First-principles data

An In_Hf center in monoclinic HfO2 (charge 0, spin 1/2, about C1 symmetry, nucleus: O with 3 Hf at 2.16 to 2.25 Å and 1 In at 2.22 Å, 2.62 Å from the atom with the most spin) was studied in r²SCAN on HSE06 geometries (remark: a lower, rearranged state exists), where its oxygen-17 quadrupole coupling constant (QCC) equals -1.25 MHz and its N↑ − N↓ in the atom's Voronoi cell equals 0.023 electrons.
A Ga atom (bonded to 5 O; 3.88 Å from the defect) at an O vacancy holding one H (charge -1; as H on metal; the missing O was bonded to 1 In, 1 Ga and 2 Zn; nearest metals In at 1.8 Å, Zn at 2.0 Å, Zn at 2.3 Å, Ga at 2.7 Å and Ga at 3.5 Å) in amorphous phase of In-Ga-Zn-O with 2:1:1 cation stoichiometry was studied in r2SCAN (remark: not checked against measurements; a learned potential made the glass; it may ionize in a larger cell; metals trap two of the electrons, and in HSE06 such forms are almost never as stable as charge +1; without the cell's charged background, about 0.2 eV higher per unit of positive charge; with the core hole its sign may differ), where its Ga 1s BE shift (initial state only) vs. mean Ga BE of the defect-free film equals -0.03 eV and its initial-state chemical shift of the Ga 1s XPS binding energy from the same atom's defect-free value equals 0.06 eV.